Computed values

Within rev-vdW-DF2, HCl(ads) on RuAl(100) with Al termination (remark: this method missed its lab check on binding energies) is found to have a Gibbs free energy change on adsorption (harmonic) at 200 °C and 10 Pa of 0.67 eV, a Gibbs free energy change on adsorption (harmonic) at 300 °C and 10 Pa of 0.86 eV and a Gibbs free energy change on adsorption (harmonic) at 400 °C and 10 Pa of 1.06 eV.

Within optB88-vdW//rev-vdW-DF2, PF3_ads on ruthenium (0001) (remark: the same calculation in rev-vdW-DF2 missed its lab check on binding energies) is found to have a Gibbs free energy change on adsorption (harmonic) at 200 °C and 10 Pa of -0.53 eV, a Gibbs free energy change on adsorption (harmonic) at 300 °C and 10 Pa of -0.28 eV and a Gibbs free energy change on adsorption (harmonic) at 400 °C and 10 Pa of -0.03 eV.

Within r2SCAN+rVV10//rev-vdW-DF2, H2O_ads on cobalt (0001) (remark: the same calculation in rev-vdW-DF2 missed its lab check on binding energies) is found to have a Gibbs free energy change on adsorption (harmonic) at 200 °C and 10 Pa of 0.50 eV, a Gibbs free energy change on adsorption (harmonic) at 300 °C and 10 Pa of 0.71 eV and a Gibbs free energy change on adsorption (harmonic) at 400 °C and 10 Pa of 0.91 eV.

HF on Al-terminated γ-TiAl(110) was studied in r2SCAN+rVV10//rev-vdW-DF2 (remark: the same calculation in rev-vdW-DF2 missed its lab check on binding energies; some starts fell apart, so it may be short-lived; the slab's lower magnetic state isn't used), where its Gibbs free energy change on adsorption (harmonic) at 200 °C and 10 Pa equals 0.63 eV, its Gibbs free energy change on adsorption (harmonic) at 300 °C and 10 Pa equals 0.81 eV and its Gibbs free energy change on adsorption (harmonic) at 400 °C and 10 Pa equals 0.99 eV.

Within rev-vdW-DF2, BF3_ads on tungsten (110) (remark: this method missed its lab check on binding energies) is found to have a Gibbs free energy change on adsorption (harmonic) at 200 °C and 10 Pa of 0.55 eV, a Gibbs free energy change on adsorption (harmonic) at 300 °C and 10 Pa of 0.79 eV and a Gibbs free energy change on adsorption (harmonic) at 400 °C and 10 Pa of 1.03 eV.

AlI_ads on molybdenum (111) was studied in r2SCAN+rVV10//rev-vdW-DF2 (remark: the same calculation in rev-vdW-DF2 missed its lab check on binding energies), where its Gibbs free energy change on adsorption (harmonic) at 200 °C and 10 Pa equals -3.22 eV, its Gibbs free energy change on adsorption (harmonic) at 300 °C and 10 Pa equals -2.97 eV and its Gibbs free energy change on adsorption (harmonic) at 400 °C and 10 Pa equals -2.72 eV.

the Al(N(CH3)2)2Br surface species on the Al-terminated (110) facet of Al3Ti was studied in RPBE//rev-vdW-DF2 (remark: the same calculation in rev-vdW-DF2 missed its lab check on binding energies), where its Gibbs free energy change on adsorption (harmonic) at 200 °C and 10 Pa equals 0.27 eV, its Gibbs free energy change on adsorption (harmonic) at 300 °C and 10 Pa equals 0.59 eV and its Gibbs free energy change on adsorption (harmonic) at 400 °C and 10 Pa equals 0.91 eV.

Within r2SCAN+rVV10//rev-vdW-DF2, the Al(C2H5)Cl2 adsorbate on the Al/Ni-terminated NiAl(110) facet (remark: the same calculation in rev-vdW-DF2 missed its lab check on binding energies) is found to have a Gibbs free energy change on adsorption (harmonic) at 200 °C and 10 Pa of -0.45 eV, a Gibbs free energy change on adsorption (harmonic) at 300 °C and 10 Pa of -0.18 eV and a Gibbs free energy change on adsorption (harmonic) at 400 °C and 10 Pa of 0.08 eV.

CH2CNH adsorbed on Hf/N-terminated HfN(100) was studied in optB88-vdW//rev-vdW-DF2 (remark: the same calculation in rev-vdW-DF2 missed its lab check on binding energies), where its Gibbs free energy change on adsorption (harmonic) at 200 °C and 10 Pa equals -1.33 eV, its Gibbs free energy change on adsorption (harmonic) at 300 °C and 10 Pa equals -1.05 eV and its Gibbs free energy change on adsorption (harmonic) at 400 °C and 10 Pa equals -0.77 eV.

Within optB88-vdW//rev-vdW-DF2, the HF adsorbate on the Si termination of hexagonal MoSi2(10-11) (remark: the same calculation in rev-vdW-DF2 missed its lab check on binding energies) is found to have a Gibbs free energy change on adsorption (harmonic) at 200 °C and 10 Pa of 0.67 eV, a Gibbs free energy change on adsorption (harmonic) at 300 °C and 10 Pa of 0.85 eV and a Gibbs free energy change on adsorption (harmonic) at 400 °C and 10 Pa of 1.03 eV.

Within optB88-vdW//rev-vdW-DF2, AlBr(CH3CH(CH2)CH3)2 adsorbed on the mixed Al–Sc termination of Al3Sc(111) (remark: the same calculation in rev-vdW-DF2 missed its lab check on binding energies) is found to have a Gibbs free energy change on adsorption (harmonic) at 200 °C and 10 Pa of -0.57 eV, a Gibbs free energy change on adsorption (harmonic) at 300 °C and 10 Pa of -0.27 eV and a Gibbs free energy change on adsorption (harmonic) at 400 °C and 10 Pa of 0.03 eV.

Within rev-vdW-DF2, SiH2Cl2 adsorbed on Si-terminated ZrSi2(021) (axes c < a < b) (remark: this method missed its lab check on binding energies) is found to have a Gibbs free energy change on adsorption (harmonic) at 200 °C and 10 Pa of 0.74 eV, a Gibbs free energy change on adsorption (harmonic) at 300 °C and 10 Pa of 0.98 eV and a Gibbs free energy change on adsorption (harmonic) at 400 °C and 10 Pa of 1.21 eV.

Within r2SCAN+rVV10//rev-vdW-DF2, CH3Cl adsorbed on N/Ti-terminated TiN(100) (remark: the same calculation in rev-vdW-DF2 missed its lab check on binding energies) is found to have a Gibbs free energy change on adsorption (harmonic) at 200 °C and 10 Pa of 0.54 eV, a Gibbs free energy change on adsorption (harmonic) at 300 °C and 10 Pa of 0.75 eV and a Gibbs free energy change on adsorption (harmonic) at 400 °C and 10 Pa of 0.96 eV.

Within optB88-vdW//rev-vdW-DF2, Al(CH3)3_ads on rhodium (111) (remark: the same calculation in rev-vdW-DF2 missed its lab check on binding energies) is found to have a Gibbs free energy change on adsorption (harmonic) at 200 °C and 10 Pa of -0.79 eV, a Gibbs free energy change on adsorption (harmonic) at 300 °C and 10 Pa of -0.52 eV and a Gibbs free energy change on adsorption (harmonic) at 400 °C and 10 Pa of -0.25 eV.

SiH3CH2CHCH2 adsorbed on Si-terminated PtSi(011) (axes b < a < c) was studied in RPBE//rev-vdW-DF2 (remark: the same calculation in rev-vdW-DF2 missed its lab check on binding energies), where its Gibbs free energy change on adsorption (harmonic) at 200 °C and 10 Pa equals 0.61 eV, its Gibbs free energy change on adsorption (harmonic) at 300 °C and 10 Pa equals 0.90 eV and its Gibbs free energy change on adsorption (harmonic) at 400 °C and 10 Pa equals 1.18 eV.

Within optB88-vdW//rev-vdW-DF2, Al(CH3)3 adsorbate on the aluminum-terminated (001) face of θ-CuAl2 (remark: the same calculation in rev-vdW-DF2 missed its lab check on binding energies) is found to have a Gibbs free energy change on adsorption (harmonic) at 200 °C and 10 Pa of 0.28 eV, a Gibbs free energy change on adsorption (harmonic) at 300 °C and 10 Pa of 0.54 eV and a Gibbs free energy change on adsorption (harmonic) at 400 °C and 10 Pa of 0.80 eV.